First-principles data

We ran r²SCAN on a Ga atom (bonded to 4 O; 3.28 Å from the defect) at interstitial H (charge -1; as H on metal; nearest metals Zn at 1.6 Å, Zn at 1.7 Å, In at 2.3 Å, Ga at 3.3 Å and Zn at 3.5 Å) in a-InGaZnO4 (low density, 5.53 g/cc) (remark: such values missed their lab check; a learned potential made the glass; usually not the lowest form at this charge) and found that its ⁷¹Ga quadrupolar coupling constant C_Q is 13.3 MHz and its asymmetry ηQ of the quadrupole coupling tensor is 0.65.